- gaseous GeEt3Cl⁺, doublet, cation of: chlorotriethylgermane: ωB97X-D3(BJ) highest Hirshfeld spin population on one ethyl ligand 0.67, Hirshfeld atomic spin population of chlorine 0.06
- low-density a-InGaZnO<sub>4</sub> (ρ = 4.75 g/cm³), O atom (neighbours Ga at 1.87 Å (which has 4 O), In at 2.09 Å (5 O), In at 2.21 Å (5 O), In at 2.54 Å (4 O); 2.4 Å from the defect) at an O vacancy (charge 0; the missing O was bonded to 2 In and 1 Ga; nearest metals Ga at 1.9 Å, In at 1.9 Å, In at 2.4 Å, Zn at 3.3 Å and Zn at 3.4 Å), 1 eV line broadening, absolute energy scale set by the measured peak of ZnO: r²SCAN with half a core hole (remark: not checked against measurements; a learned potential made the glass; the structure isn't a minimum in HSE06) O K-edge XANES peak height (absolute cross section, peak 1 of 3) 1.16 Mb, O K-edge absorption cross section at the 2nd of 3 peaks 0.89 Mb, peak absorption cross section σ<sub>peak</sub> at the oxygen K edge (3rd peak out of 3) 0.68 Mb
- gallium zinc oxide (amorphous, 2 Ga per 1 Zn), O atom (bonded to 3 Ga; 3.27 Å from the defect) at an O vacancy holding one H (charge -1; as H on metal; the missing O was bonded to 2 Ga and 1 Zn; nearest metals Ga at 1.4 Å, Zn at 1.5 Å, Ga at 2.1 Å, Zn at 3.1 Å and Ga at 3.3 Å): LAK on r²SCAN geometries (remark: such values missed their lab check; a learned potential made the glass; metals trap two of the electrons, and in HSE06 such forms are almost never as stable as charge +1) ¹⁷O NMR quadrupolar coupling parameter C_Q 5.27 MHz
- amorphous SiO<sub>2</sub> with 4.1 OH/nm², reaction O-H* + SiMe2(nBu)(NMe2) → O-SiMe2(nBu)* + HNMe2 (SiMe2(nBu)(NMe2) = butyl(dimethylamino)dimethylsilane), supercell area 1.45 nm², p<sub>gas</sub> = 10 Pa: transition-state theory on HSE06-D3(BJ)//r²SCAN+rVV10 (remark: r2SCAN+rVV10 missed its lab check on sticking probabilities; one patch of a glass that a learned potential made; the slab has a lower form; with estimated vibrations) Arrhenius activation energy E<sub>a</sub> with the adsorbed state as initial state, T = 250 °C 0.74 eV, log k (base 10, k in s⁻¹) for the surface reaction from the adsorbed state at 250 °C 4.7, log k<sub>b</sub> (base 10, backward reaction, s⁻¹) at 250 °C 5.5, log10 of the reaction probability per impingement at T = 250 °C -3.1
- polar Pca2₁ phase of HfO<sub>2</sub> with 3.12 cat.% Ca and compensating vacancies on 1.56% of O sites, fully relaxed, single Hf<sub>31</sub>CaO<sub>63</sub> SQS: DFT-LDA orientationally averaged static dielectric constant, clamped cell 21.0, low-frequency dielectric constant along [100], the long axis, at constant strain 18.9, low-frequency dielectric constant along [010], clamped cell 22.7, ε<sub>33</sub>^S (static, polar axis c) 21.4
- the gas-phase dissociation XeF4 → XeF3 + F: B2GP-PLYP-D3(BJ)//ωB97X-D3(BJ) (remark: not checked against measurements) ΔE<sub>diss</sub>(0 K) 2.33 eV
- amorphous HfO<sub>2</sub> with 6.7 OH/nm², p-toluidine adsorbed, cell footprint 1.19 nm²: rev-vdW-DF2//r²SCAN+rVV10 (remark: not checked against measurements; one patch of a glass that a learned potential made) ΔE<sub>ads</sub> for the molecularly adsorbed state (negative = stable) -1.30 eV
- a-InGaZnO (In:Ga:Zn = 2:2:1), O atom (of a hydroxyl; neighbours In at 2.23 Å (which has 6 O), In at 2.25 Å (6 O); H at 0.986 Å; 0.99 Å from the defect) at interstitial H (charge -1; as a hydroxyl; nearest metals Ga at 2.3 Å, In at 2.6 Å, In at 2.7 Å, Ga at 2.7 Å and In at 2.9 Å): HSE06 on r²SCAN geometries (remark: such values missed their lab check; a learned potential made the glass; the structure isn't a minimum in HSE06; metals trap two of the electrons, and in HSE06 such forms are almost never as stable as charge +1) ¹⁷O NMR quadrupolar coupling parameter C_Q -4.97 MHz, asymmetry parameter η of the electric field gradient tensor 0.29
- gas-phase reaction [YBr3]2 → 2 YBr3: a collision-limit estimate on ωB97M-V//PBE0-D3(BJ) (remark: not checked against measurements) log10(k∞,max/s⁻¹) at 200 °C -3.5, log10(k∞,max/s⁻¹) at 300 °C 0.4, log10(k∞,max/s⁻¹) at 400 °C 3.2
- gas-phase dissociative ionization e⁻ + Sn(OH)(dmamp) → Sn(dmamp) + OH⁺ + 2 e⁻, dmamp: 1-dimethylamino-2-methyl-2-propoxo: B2GP-PLYP-D3(BJ)//ωB97X-D3(BJ) (remark: not checked against measurements) thermodynamic threshold energy at 0 K 17.10 eV
- CH<sub>3</sub>NC(CH<sub>3</sub>)NCH<sub>2</sub>(ads) → CH<sub>3</sub>NC(CH<sub>3</sub>)NCH(ads) + H(ads) on CoAl(110) with mixed Al/Co termination: optB88-vdW//rev-vdW-DF2 (remark: the same calculation in rev-vdW-DF2 missed its lab check) transition-state energy relative to the adsorbed reactant 0.28 eV, transition-state level on the energy profile, with the gas-phase reactant as zero -2.67 eV
- ZnO (P63mc) with Ti on 6.25% of the Zn sites (2.6×10²¹ cm⁻³), periodic array of neutral dopants, at the undoped r2SCAN lattice, no spin-orbit coupling: TASK on r²SCAN geometries (remark: not checked against measurements; dopant states pin the Fermi level, so the carrier count is an estimate) mean energy of the second-lowest majority-spin Ti d level in the conduction band (above the valence band edge) 5.20 eV, bottom of the second-lowest majority-spin Ti d level in the conduction band (above the valence band edge) 4.67 eV, top of the second-lowest majority-spin Ti d level in the conduction band (above the valence band edge) 5.89 eV, filling of the second-lowest majority-spin Ti d level in the conduction band 0.0 %, share on Ti of the second-lowest majority-spin Ti d level in the conduction band 65 %
- H_O (one H on an O site) in amorphous In-Ga-Zn oxide with In:Ga:Zn = 1:3:2, defect charge -1, H bridging Zn and In at 1.67 and 1.82 Å respectively, H to nearest O 2.52 Å: r2SCAN meta-GGA (remark: a learned potential made the glass; this method's wavenumbers just missed their lab check) top harmonic frequency among the H vibrations 1610 cm-1, Bader charge of H -0.43 e
- diamond cubic Si in Fd-3m, S on Si's site next to interstitial Ni, net spin 1 μB at charge +1 and 0 μB at charge 0, in a metastable form at charge +1: r2SCAN meta-GGA (remark: it has rearranged away from the named sites; such energies were too low in their lab check) E<sub>em</sub>^vert (e⁻ capture, initial q = +1) 0.36 eV, vertical optical transition energy for electron ionization at q = 0 0.70 eV, vertical transition energy for radiative hole capture, initial charge state 0 0.08 eV, vertical optical ionization energy, hole to the valence band, initial charge state +1 0.41 eV
- indium zinc oxide (amorphous, 1 In per 3 Zn), Zn atom (bonded to 5 O at 2.04 to 2.17 Å), undefected host, quenched structure no. 3: LAK on r²SCAN geometries (remark: such values missed their lab check; a learned potential made the glass) ⁶⁷Zn quadrupole coupling constant (C_Q) 15.5 MHz
- N vacancy in TiN(111)/m-HfO<sub>2</sub>(001)/TiN(111), 3.5 Å into the electrode, measured from interface 1, bonded to 6×Ti, 6.3×10¹³/cm²: LAK (remark: one site in one model; not checked against measurements) E<sub>f</sub>(E<sub>F</sub>,electrode) relative to molecular N<sub>2</sub> 2.97 eV
- gaseous ZrI3⁻, triplet, anion of: zirconium triiodide: r²SCAN-D4//ωB97X-D3(BJ) (remark: the singlet is spin-contaminated, so the true gap may differ much; a ground state's spin is unsure) triplet-to-singlet electronic energy change 0.16 eV
- 4H-SiC (P63mc) with As on 1.56% of the C sites (7.6×10²⁰ cm⁻³), periodic array of neutral dopants, site beside 4 Si (hexagonal), at the undoped r2SCAN lattice, site symmetry 3m, no spin-orbit coupling: LAK on r²SCAN geometries (remark: the same calculation in HSE06 missed its lab check; another form is close in energy, and other methods may prefer it) calculated Δ(E<sub>C</sub> − E<sub>V</sub>) on doping for the host-like band edges -0.136 eV
- TiN(100) (clean surface), bis(ethylcyclopentadienyl)ruthenium adsorbed on a full inhibitor layer of thiophene (bound by thiophene → C4H3S* + ½ H2; 3.9 per nm²), cell footprint 1.78 nm²: r²SCAN+rVV10 (remark: not checked against measurements) ΔE<sub>ads</sub> for the molecularly adsorbed state (negative = stable) -0.88 eV
- ZrO<sub>2</sub> (Pca2₁) doped with Si at 6.25% of the cation sublattice, mechanically free, single SQS configuration Zr<sub>30</sub>Si<sub>2</sub>O<sub>64</sub>, uniform polarization flip, spacer layers turn polar and polar layers turn into spacers: r2SCAN meta-GGA (remark: not checked against measurements) energy barrier for polarization reversal 17.2 meV per formula unit, energy of the switched state relative to the initial state, with the dopant sites unchanged 0.0 meV per formula unit, switched charge density along c divided by two (P<sub>s</sub>) 37.6 μC/cm2
- AlMe3 adsorbed on InP(100)-(2×2), ending in P dimers with one H each, coverage 0.72 per nm², reacted: split into AlC2H6 (on P) and CH3 (on P), 1 Al-C bond opened: r²SCAN+rVV10 (remark: not checked against measurements; counts from the monomer, though the vapour can be largely dimers; other products may be lower) energy of reactive adsorption from the gas phase, negative for exothermic adsorption -2.12 eV
- hydroxylated monoclinic ZrO<sub>2</sub>(-111) with 4.5 bridging OH nm⁻², full inhibitor layer of acetylacetone (enol) (bound by Hacac + OH* → C5H7O2* + H2O), 1.33 nm² surface unit cell, packing density 3.0 molecules/nm²: r²SCAN+rVV10 average length of the O–Zr bonds anchoring the molecules to the surface 2.23 Å, mean net Bader charge of the largest adsorbed fragment per molecule -0.76 e, μ<sub>cell</sub>(inhibited) − μ<sub>cell</sub>(uninhibited), positive for the positive end outward 0.91 e Å
- a-InGaZnO (In:Ga:Zn = 2:3:1), O atom (bonded to 2 In and 1 Zn at 1.86 to 2.14 Å), undefected host, quenched structure no. 2: LAK on r²SCAN geometries (remark: such values missed their lab check; a learned potential made the glass) ¹⁷O NMR quadrupolar coupling parameter C_Q 3.38 MHz
- ZrO<sub>2</sub> (Pca2₁) doped with Ti at 9.38% of the cation sublattice, fully relaxed, one Zr<sub>29</sub>Ti<sub>3</sub>O<sub>64</sub> SQS, uniform shift-across (SA) switching path through Pbcm, O passing through the cation planes: DFT (PBEsol) (remark: the same calculation in r2SCAN+rVV10 missed its lab check; real films switch at far lower fields) E<sub>c</sub> (intrinsic, max. path slope, forward) 12.6 MV/cm, backward-switching intrinsic E<sub>c</sub>, from the steepest gradient of the energy–polarization path 12.8 MV/cm
- wurtzite GaN alloyed with In at 33.3% of the cation sites, (0001) layer under equibiaxial strain of -1%, one Ga<sub>32</sub>In<sub>16</sub>N<sub>48</sub> special quasi-random cell, domain-wall-free polarity inversion through the h-BN-like layered structure: r2SCAN meta-GGA (remark: the same calculation in r2SCAN+rVV10 missed its lab check; real films switch at far lower fields) E<sub>c</sub> (intrinsic, max. path slope, forward) 44.1 MV/cm, backward-switching intrinsic E<sub>c</sub>, from the steepest gradient of the energy–polarization path 44.1 MV/cm
- clean Cu(111), reaction Ta(NMe2)5 → Ta(NMe2)4* + NMe2* (Ta(NMe2)5 = pentakis(dimethylamido)tantalum) at a full inhibitor layer of butanethiol (bound by BuSH → C4H9S* + ½ H2; 6.1 per nm²), less one molecule per cell,, supercell area 1.48 nm², p<sub>gas</sub> = 10 Pa: transition-state theory on optB88-vdW//r²SCAN+rVV10 (remark: not checked against measurements; a product has no bond to the surface, and might desorb; a surface atom is drawn up, over an unknown barrier; an unconfirmed saddle; the product can fall back, so it assumes a further step that takes 1 s; with estimated vibrations) base-10 logarithm of the per-site net rate in s⁻¹ at 150 °C, assuming no competing reactions -29.6, base-10 logarithm of the per-site net rate in s⁻¹ at 250 °C, assuming no competing reactions -26.8, base-10 logarithm of the per-site net rate in s⁻¹ at 350 °C, assuming no competing reactions -24.9
- gaseous MoF(NH2)⁺, cation of: amidofluoromolybdenum: ωB97M-V//ωB97X-D3(BJ) ground-state spin multiplicity (2S + 1) 4
- the reaction cyclo[CH(SiH)CHCHCHCH]* → (Cp)* + SiH* on Si-terminated MnP-type RhSi(011) (axes b < a < c): harmonic transition-state theory on optB88-vdW//rev-vdW-DF2 (remark: the same calculation in rev-vdW-DF2 missed its lab check on barriers) log10 of the rate constant of the forward reaction in s⁻¹ at 200 °C 5.9, log10 of the rate constant of the forward reaction in s⁻¹ at 300 °C 7.2, log10 of the rate constant of the forward reaction in s⁻¹ at 400 °C 8.1, log₁₀(k_−1/s⁻¹), reverse step, per site with θ = 1 for each reacting adsorbate, T = 300 °C 9.6
- Cp overlayer on the mixed Al/Ir-terminated (110) face of IrAl, 1.02 nm² of surface per periodic cell: rev-vdW-DF2 work function for an areal density of 1.0 adsorbates per nm² 4.51 eV, average Bader charge per adsorbate at a coverage of 1.0 nm⁻² -0.38 e, work function for an areal density of 2.0 adsorbates per nm² 4.03 eV, average Bader charge per adsorbate at a coverage of 2.0 nm⁻² -0.83 e, work function for an areal density of 3.9 adsorbates per nm² 3.96 eV, average Bader charge per adsorbate at a coverage of 3.9 nm⁻² -0.46 e
- isolated neutral Ar–Ni diatomic system, lowest state found, a positive value means Ni is the positive end of the dipole: scalar-relativistic r²SCAN μ at 1.8 Å separation -0.61 D, μ at 2 Å separation -2.72 D, μ at 2.2 Å separation -2.44 D, μ at 2.4 Å separation -2.06 D, μ at 2.6 Å separation -1.64 D, μ at 2.8 Å separation -1.25 D
- rutile TiO<sub>2</sub> supercell (8 formula units) containing 1 oxygen vacancy and 2 Y substituting for Ti, Imm2 symmetry, lowest in energy of the configurations tested, relaxed at zero stress, axes as in ideal rutile (a ≤ b): PBEsol on r²SCAN+rVV10 geometries (remark: this method missed its lab check) ε<sub>∞</sub>,aa 5.34, high-frequency relative permittivity ε<sub>∞</sub> in the b direction 5.34, high-frequency dielectric constant along c 5.90
- the gas-phase dissociative ionization e⁻ + RuOI → RuO + I⁺ + 2 e⁻: PBE0-D3(BJ)//ωB97X-D3(BJ) (remark: not checked against measurements; includes a large, rough spin-orbit shift; a ground state's spin is unsure) thermodynamic threshold energy at 0 K 12.91 eV